First-principles data

DFT-LDA gives substitutional Ta on the Zr site in trigonal Hf3ZrS7Te (P3m1) (site fraction 1/4) a density of electronic states g(E) within roughly 0.4 eV on either side of the Fermi level of 0.202 states/eV per atom.

DFT (PBEsol) predicts that tetragonal TiPd6Bi (P4/mmm) has a density of electronic states g(E) within roughly 0.4 eV on either side of the Fermi level of 0.523 states/eV per atom.

DFT (PBEsol) gives substitutional Ge on the Pd site in 1T-PdTe2 (site fraction 1/9) (remark: doubtful) a density of electronic states g(E) within roughly 0.4 eV on either side of the Fermi level of 0.430 states/eV per atom.

r²SCAN+SOC gives Nb2GaC MAX phase a density of electronic states g(E) within roughly 0.4 eV on either side of the Fermi level of 0.388 states/eV per atom.

vdW-DF3-opt1 gives substitutional Au on the Cu site (site 2 of 2) in γ′-Cu3Al (site fraction 1/24) a density of electronic states g(E) within roughly 0.4 eV on either side of the Fermi level of 0.305 states/eV per atom.

DFT (PBEsol) gives substitutional Al on the Mg site (next to 5 Mg, 8 Rh and 1 Sc) in tetragonal Mg4ScRh5 (P4/mmm) (site fraction 1/16) a density of electronic states g(E) within roughly 0.4 eV on either side of the Fermi level of 0.551 states/eV per atom.

r²SCAN+rVV10 predicts that monoclinic Pt3Ni5 (C2/m) has a density of electronic states g(E) within roughly 0.4 eV on either side of the Fermi level of 0.907 states/eV per atom, a spin polarization near the Fermi level of -56.04 % and a max. atomic spin moment ms of 0.989 μB.

HSE06 hybrid DFT predicts that substitutional Cd on the Pd site in tetragonal TiPd2 (I4/mmm) (site fraction 1/18) has a density of electronic states g(E) within roughly 0.4 eV on either side of the Fermi level of 0.396 states/eV per atom.

HSE06 hybrid DFT gives substitutional Cu on the Pd site in antiperovskite Co3PdN (site fraction 1/8) (remark: doubtful: the cell isn't fully relaxed) a density of electronic states g(E) within roughly 0.4 eV on either side of the Fermi level of 0.170 states/eV per atom, a spin polarization near the Fermi level of -63.39 %, a total spin moment per cell of 47.48 μB and a max. atomic spin moment ms of 2.059 μB.

HSE06 hybrid DFT gives orthorhombic YAuAgGa (Imm2) a density of electronic states g(E) within roughly 0.4 eV on either side of the Fermi level of 0.295 states/eV per atom.

HSE06 hybrid DFT predicts that LaPtAs (P-6m2) has a density of electronic states g(E) within roughly 0.4 eV on either side of the Fermi level of 0.237 states/eV per atom.

HSE06 hybrid DFT gives substitutional Te on the Se site in NiAs-type TiSe (site fraction 1/18) a density of electronic states g(E) within roughly 0.4 eV on either side of the Fermi level of 0.413 states/eV per atom.

MS0 predicts that the neutral Ge vacancy (site 5 of 7) in monoclinic Sn3Ge7Si2 (Cm) (36 atoms/cell) has a density of electronic states g(E) within roughly 0.4 eV on either side of the Fermi level of 0.179 states/eV per atom.

r²SCAN+D3(BJ) gives the neutral Te vacancy (site 2 of 2) in monoclinic Hf3PtS4Te4 (P2/m) (24 atoms/cell) a density of electronic states g(E) within roughly 0.4 eV on either side of the Fermi level of 0.349 states/eV per atom.

HSE06 hybrid DFT predicts that tetragonal Ta2NbO6 (P42/mnm) has a density of electronic states g(E) within roughly 0.4 eV on either side of the Fermi level of 0.220 states/eV per atom.

HSE06 hybrid DFT gives substitutional As on the Ge site (7-fold site) in orthorhombic Pt3Ge2 (Cmcm) (site fraction 1/12) a density of electronic states g(E) within roughly 0.4 eV on either side of the Fermi level of 0.305 states/eV per atom.

HSEsol gives substitutional Sn on the Al site in cubic TiAl3 (site fraction 1/24) a density of electronic states g(E) within roughly 0.4 eV on either side of the Fermi level of 0.454 states/eV per atom.

HSE06 hybrid DFT predicts that rhombohedral Sc4Ru2PdGa (R-3m) has a density of electronic states g(E) within roughly 0.4 eV on either side of the Fermi level of 0.355 states/eV per atom.

DFT (PBEsol) gives monoclinic Y4Ni2SiGe3 (Cm) a density of electronic states g(E) within roughly 0.4 eV on either side of the Fermi level of 0.650 states/eV per atom and a formation energy referenced to the C2/m phases of Y2NiSi2 and Y2NiGe2 of 6.835 meV/atom.

HISS predicts that the neutral Rh vacancy in triclinic Rh2Ga5 (P-1) (28 atoms/cell) has a density of electronic states g(E) within roughly 0.4 eV on either side of the Fermi level of 0.197 states/eV per atom.

r2SCAN meta-GGA predicts that neutral Zn on the Ru site (next to 6 Ru, 6 Si and 2 Zn) in monoclinic Ru6ZnSi5 (C2/m) (24 atoms/cell) has a density of electronic states g(E) within roughly 0.4 eV on either side of the Fermi level of 0.238 states/eV per atom.

DFT-LDA gives substitutional Zn on the Au site (next to 9 Au and 3 Cu) in hexagonal Au5Cu (P-62m) (site fraction 1/30) (remark: doubtful: the average over energy may be far from the value at the Fermi level itself, and can even change the other way) a density of electronic states g(E) within roughly 0.4 eV on either side of the Fermi level of 0.270 states/eV per atom.

DFT (PBEsol) gives a neutral Pd vacancy (next to 4 Ag and 8 Pd) in Pd6NiAg (P4/mmm) (32-atom cell) a density of electronic states g(E) within roughly 0.4 eV on either side of the Fermi level of 1.344 states/eV per atom, a spin polarization near the Fermi level of -29.51 %, a total spin moment per cell of 7.013 μB and a max. atomic spin moment ms of 0.868 μB.

DFT (PBEsol) gives substitutional S on the Se site in trigonal La3BiSe2 (P-3m1) (site fraction 1/8) a density of electronic states g(E) within roughly 0.4 eV on either side of the Fermi level of 0.499 states/eV per atom.